compound & symmetry & system & theory & result & experiment \\
\hline
2H-SiC & P63mc & - & HSE06 & calculated least direct gap 5.06 eV; density 3.24 g/cm³; energy above competing phases -273 meV/atom & density = 3.2 g/cm³ (2H wurtzite, single crystal, X-ray density, X-ray diffraction); SiC (3C, F-43m): smallest direct gap = 6.0 eV (298 K) \\
RuCuBiS$_{4}$ (001) & P2$_{1}$ & - & r2SCAN+rVV10 & ionization potential 4.23 eV & - \\
TiMg$_{6}$O$_{8}$ & C2 & - & HSE06 & volume 9.9 Å³/atom & - \\
Au$_{2}$Mo$_{3}$N$_{2}$ & P6$_{3}$/mmc & - & r²SCAN & density 13.01 g/cm³; energy above competing phases 110 meV/atom; cohesive energy 4.96 eV/atom; states at Fermi level 0.48 per eV per atom & - \\
full-Heusler Fe2NbAl & Fm-3m & - & r²SCAN & density 7.60 g/cm³; energy above competing phases 21 meV/atom; cohesive energy 5.05 eV/atom & - \\
β-TiAl$_{2}$O$_{5}$ & Cmcm & interstitial He & r²SCAN & binding energy of one added He atom -0.60 eV; volume that one added He atom takes up 1.3 Å³; change of the cell's net moment with one He atom added 0.00 μB & - \\
Cu$_{2}$BaO$_{2}$ & I4$_{1}$/amd & - & HSE06 & formation energy -1.42 eV/atom & - \\
Ag$_{4}$Hg$_{4}$V$_{3}$O$_{16}$As & C2 & - & r²SCAN & shear modulus 13 GPa; Young's modulus 36 GPa & - \\
ZrHf$_{2}$C$_{3}$ & P-3m1 & - & r²SCAN & magnetic moment 0.00 μB/atom & - \\
Fe2CrO4 & Imma & - & r2SCAN+U & magnetic moment 0.29 μB/atom & Fe2CrO4 (spinel, Fd-3m): saturation moment per atom = 0.29 μB (approximate) \\
MgGaSbTe & R3m & (10-17) surface & r2SCAN+rVV10 & surface energy 0.67 J/m2 & - \\
InCsS$_{2}$ & C2 & - & r2SCAN+rVV10 & shear modulus 12 GPa; Young's modulus 32 GPa & - \\
RuZn$_{7}$Mg$_{24}$O$_{32}$ & Pm-3m & - & r²SCAN & density 4.55 g/cm³; energy above competing phases 43 meV/atom; cohesive energy 4.89 eV/atom & - \\
InSbSe$_{3}$ & P321 & - & r2SCAN+rVV10 & density 5.74 g/cm³; energy above competing phases 29 meV/atom; cohesive energy 3.17 eV/atom & InSbSe3 (α, orthorhombic): density = 6.16 g/cm³ \\
IrCaAs & Pnma & - & r²SCAN & density 9.16 g/cm³; energy above competing phases 72 meV/atom; cohesive energy 4.84 eV/atom; states at Fermi level 0.34 per eV per atom & - \\
CaHg2Te & P4/mmm & - & r2SCAN+rVV10 & density 7.34 g/cm³; energy above competing phases 285 meV/atom; cohesive energy 2.23 eV/atom; states at Fermi level 0.18 per eV per atom & - \\
In$_{2}$CaO$_{4}$ & Fd-3m & - & HSE06 & formation energy -2.04 eV/atom & - \\
Na2Sr7O8 & P-3m1 & - & HSE06 & calculated least direct gap 4.87 eV & - \\
CePbBa$_{2}$O$_{6}$ (11-2) & P2$_{1}$/c & - & r²SCAN & ionization potential 5.73 eV & - \\
CuCsS$_{4}$ & P2$_{1}$2$_{1}$2$_{1}$ & - & HSE06 & calculated least direct gap 2.97 eV; calculated band gap with spin-orbit coupling 2.93 eV; density 3.22 g/cm³; energy above competing phases -10 meV/atom & - \\
Al$_{2}$Zn$_{12}$AgCs & Amm2 & - & r2SCAN+rVV10 & shear modulus 17 GPa; Young's modulus 45 GPa & - \\
GaInRh$_{2}$ (210) & Fm-3m & - & r²SCAN & surface energy 1.40 J/m2 & - \\
InLiSiTe$_{4}$ & P222$_{1}$ & - & r2SCAN+rVV10 & magnetic moment 0.00 μB/atom & - \\
CsBe5Hf6AsTe6 & P-62m & - & r2SCAN+rVV10 & shear modulus 16 GPa; Young's modulus 41 GPa & - \\